Calculated properties

nitrogen at the Σ19 (331)[1-10] symmetric tilt grain boundary in face-centered cubic copper, solute coverage of one atom per 1.11 nm² by r2SCAN (remark: not checked against measurements) => free-surface segregation energy from an interstitial site in bulk Cu (negative if bound) (solute left where the cleavage finds it) -1.04 eV